First-principles data

compound	space group	case	theory	remark	result
antipolar orthorhombic (Pbca) ZrO2 with Al on 6.25% of the cation sites, Si on 3.12% of the cation sites and compensating vacancies on 1.56% of the O sites	-	stress-free, one quasi-random Zr29Al2SiO63 cell	r2SCAN+rVV10	-	mean qB(Al) 2.60 e; mean qB(Zr) 2.69 e; mean qB(Si) 3.30 e; mean qB(O) -1.37 e
the reaction Mo(PF3)6(g) + 4 SiH3Cl(g) → MoSi2(s) + 6 PF3(g) + 2 SiCl2(g) + 6 H2(g)	-	-	rev-vdW-DF2	this method missed its lab check, putting depositions too far uphill	ΔrG at 200 °C, pi = 1 bar for every gas -2.98 eV; ΔrG at 300 °C, pi = 1 bar for every gas -4.25 eV; ΔrG at 400 °C, pi = 1 bar for every gas -5.52 eV
single cobalt atom substituted into the ruthenium lattice 3.0 Å beneath the (101̄0) face	-	-	RPBE on rescaled rev-vdW-DF2 geometries	the same calculation in rev-vdW-DF2 missed its lab check on pure metals; its moment differs between functionals, so its structure may too; a lower magnetic state may have been missed; reference state: its moment differs between functionals, so its structure may too; reference state: a lower magnetic state may have been missed	segregation energy E_seg with respect to the same type of site at a depth of 4.6 Å (negative if this site is favoured) 0.08 eV
MgZn₃Se₄	P4̄3m, No. 215	Hf replacing Mg, chemically ordered alloy	DD-RSH-CAM	spin-orbit coupling matters here, and is left out; less sure for a partly filled d or f shell	(2+/1+) defect level above the top of the valence band 2.21 eV; (2+/1+) defect level below the bottom of the conduction band 1.16 eV; (1+/0) defect level above the top of the valence band 3.20 eV; (1+/0) defect level below the bottom of the conduction band 0.17 eV